Simulation summary

ordered AlSb0.75As0.25 (space group P-43m, #215) | r2SCAN and r2SCAN+rVV10 | ω_LO,max: 350 cm-1
CuSmBaS3 (space group Cmcm, #63) | DFT-r2SCAN | ω_LO,max: 317 cm-1
SrSnGeO5 (space group C2/c) | DFT-r2SCAN | ω_LO,max: 841 cm-1
ordered In0.25Al0.75P (space group P-43m, #215) | DFT-r2SCAN | ω_LO,max: 474 cm-1
Nd2O3 (space group P-3m1) | DFT-r2SCAN | ω_LO,max: 590 cm-1
YAuTe2 (space group Cm) | r2SCAN and r2SCAN+rVV10 | ω_LO,max: 189 cm-1
CaMnOSe (space group Cmc21) | r2SCAN and HSE06 | ω_LO,max: 570 cm-1
NdPdBi (space group F-43m) | r2SCAN and r2SCAN+rVV10 | ω_LO,max: 147 cm-1
Ho2CF2 (space group P-3m1) | DFT-r2SCAN | ω_LO,max: 596 cm-1
zeolite ABW-type LiZnAsO4·H2O | DFT-r2SCAN | ω_LO,max: 3704 cm-1
BiGaPd2Hf2 (space group I-42d, #122) | DFT-r2SCAN | ω_LO,max: 206 cm-1
thorium oxytelluride (ThOTe) (space group P4/nmm, #129) | DFT-r2SCAN | ω_LO,max: 549 cm-1
Li4BH10N3 (space group I213, #199) | DFT-r2SCAN | ω_LO,max: 3496 cm-1
barium pyrovanadate (Ba2V2O7) (space group C2/m, #12) | DFT-r2SCAN | ω_LO,max: 951 cm-1
ordered BaTe0.75Se0.25 (space group Cmmm, #65) | r2SCAN and r2SCAN+rVV10 | ω_LO,max: 150 cm-1
YInSeS (space group P-6m2) | r2SCAN and r2SCAN+rVV10 | ω_LO,max: 289 cm-1
Sc2TeO6 (space group P321) | DFT-r2SCAN | ω_LO,max: 795 cm-1
BaAgSe2O8 (space group P-1, #2) | r2SCAN and HSE06 | ω_LO,max: 925 cm-1
HoRbS2 (space group R-3m, #166) | r2SCAN and r2SCAN+rVV10 | ω_LO,max: 298 cm-1
Bi2Ge2O7 (space group C2/m, #12) | DFT-r2SCAN | ω_LO,max: 946 cm-1
YAlGeO5 (space group Pbam) | DFT-r2SCAN | ω_LO,max: 861 cm-1
MnK2P2S6 (space group P21/c, #14) | r2SCAN+rVV10 and HSE06 | ω_LO,max: 643 cm-1
zinc succinate (ZnH4C4O4) (space group C2, #5) | DFT-r2SCAN | ω_LO,max: 3106 cm-1
potassium plumbate (K2PbO3) (space group P63/mcm, #193) | DFT-r2SCAN | ω_LO,max: 473 cm-1